DFT results

## splitting of surface-bound IrO into adsorbed iridium and oxygen atoms on Ir(100)
rev-vdW-DF2 results
remark: this method puts whole depositions too far uphill
reaction energy (each species adsorbed separately): 0.91 eV

## surface reaction AlH(CH<sub>3</sub>)<sub>2</sub>I* → AlH(CH<sub>3</sub>)I* + CH<sub>3</sub>* on η2 CuAl(001) (Al/Cu termination, b < c < a setting)
rev-vdW-DF2 results
remark: this method puts whole depositions too far uphill
reaction energy (each species adsorbed separately): -0.46 eV

## bare GaP(110), etch step (*P)2(*PF)GaF → the surface without it + GaF(g) (GaF leaving; once the site has reacted with 1 F2), 1.25 nm² cell
r²SCAN+rVV10 results
remark: not checked against measurements
reaction energy (to the separated products): 3.13 eV
desorption energy of the gaseous product: 1.18 eV

## reaction Hf(N(CH3)2)2* + H* → Hf(N(CH3)2)* + HN(CH3)2* on Hf/N-terminated HfN(100)
RPBE//rev-vdW-DF2 results
remark: this method puts whole depositions too far uphill
reaction energy (each species adsorbed separately): 1.65 eV

## surface step Al(C<sub>2</sub>H<sub>5</sub>)Br<sub>2</sub>* → AlBr<sub>2</sub>* + C<sub>2</sub>H<sub>5</sub>* on Al-terminated ZrAl<sub>3</sub>(110) with the D0₂₃ structure
RPBE//rev-vdW-DF2 results
remark: this method puts whole depositions too far uphill
reaction energy (each species adsorbed separately): 0.11 eV

## CH<sub>2</sub>NH* → CH<sub>2</sub>* + NH* on Al-terminated Ni<sub>2</sub>Al<sub>3</sub>(10-11)
RPBE//rev-vdW-DF2 results
remark: not checked against measurements
reaction energy (each species adsorbed separately): -0.79 eV

## CCHCH<sub>2</sub>CHC* dissociation to CCHCHCHC* + H* at the (111) surface of platinum
rev-vdW-DF2 results
remark: not checked against measurements
reaction energy (each species adsorbed separately): 0.12 eV

## amorphous La2Si2O7, reaction La-O + HCl → La-Cl + H-O of one molecule with one La-O bond, at one 2.16 Å bond picked for a low product, with the attacked La bonded to 6 O, and the leaving O to 3 La at angles of 127° and 138° to the bond
PBE0-D3(BJ) on r²SCAN+rVV10 geometries results
remark: the same calculation in r2SCAN+rVV10 missed its lab check on reaction energies; a learned potential made the glass; other bonds change too; the search is unsure in glasses with a metal; the molecule falls apart with no barrier; the attacked bond doesn't fully break
reaction energy (from the free gas and the empty glass, negative if favourable): -1.93 eV

## bond-breaking step HCOOH* → COOH* + H* on oxygen-precovered ruthenium (0001), 5.9 O nm⁻², 1.02 nm² cell
optB88-vdW//rev-vdW-DF2 results
remark: not checked against measurements
reaction energy (each species adsorbed separately): 0.06 eV

## elementary step AlH(CH₃)₂Cl* + RuCl₃* → Al(CH₃)₂Cl* + RuHCl₃* on Al/Ru-terminated RuAl(110)
r²SCAN+rVV10//rev-vdW-DF2 results
remark: this method puts whole depositions too far uphill; the slab's lower magnetic state isn't used
reaction energy (each species adsorbed separately): -0.58 eV

## α-cristobalite SiO<sub>2</sub>(101) at a single-silanol coverage of 4.9 groups/nm², etch step (*CH2)SiF3 + HF(g) + NH3(g) → *CH3 + NH3(g) + SiF4(g) (HF breaking the last Si-C back bond, with NH3 as the proton's relay), 1.63 nm² cell
HSE06-D3(BJ)//r²SCAN+rVV10 with a ωB97M-V cluster correction results
remark: not checked against measurements
reaction energy (from the separated reactants to the separated products): -0.97 eV
reaction energy (from the separated reactants to the adsorbed products, before desorption): -1.63 eV
desorption energy of both gaseous products: 0.65 eV

## dimer-reconstructed Si(100)-(2×1) surface with each dimer atom capped by one I, etch step (*Si)2(*SiI)SiI → the surface without it + SiI2(g) (SiI2 leaving, with its neighbour's I), 1.18 nm² cell
r²SCAN+rVV10 results
remark: not checked against measurements; for the first to leave a perfect terrace; includes the strain of a crowded layer; the product is barely a minimum
reaction energy (to the adsorbed products, before desorption): 4.37 eV

## the reaction Rh(cyclo[CH2CHCHCHCHCH])(MeCp)* → Rh(MeCp)* + cyclo[CH2CHCHCHCHCH]* on Rh(100)
r²SCAN+rVV10//rev-vdW-DF2 results
remark: this method puts whole depositions too far uphill; a bond is so stretched that an adsorbate may be little more than its pieces; a ligand is bound by another atom than usual; an adsorbate's ring lies on the surface, and has nearly left its metal
reaction energy (each species adsorbed separately): -0.52 eV

## amorphous LaAlO3, reaction Al-O + HF → Al-F + H-O of one molecule with one Al-O bond, at one 1.79 Å bond picked as typical, with the attacked Al bonded to 4 O, and the leaving O to 2 Al and 1 La at angles of 93° and 126° to the bond
PBE0-D3(BJ) on r²SCAN+rVV10 geometries results
remark: the same calculation in r2SCAN+rVV10 missed its lab check on reaction energies; a learned potential made the glass; other bonds change too; the search is unsure in glasses with a metal; the molecule falls apart with no barrier; the attacked bond doesn't fully break; includes a lasting rearrangement of the glass
reaction energy (from the free gas and the empty glass, negative if favourable): -0.56 eV

## the reaction N2O* → N2* + O* on Mo(110) precovered with 2.3 acac per nm², 1.75 nm² cell, acac: acetylacetonate
rev-vdW-DF2 results
remark: not checked against measurements; the layer rearranges into a higher form than its reference, and a lower one may exist; an adsorbed state may be short-lived; it may split as it lands; the layer has a lower arrangement that the search missed
reaction energy (each species adsorbed separately): -2.93 eV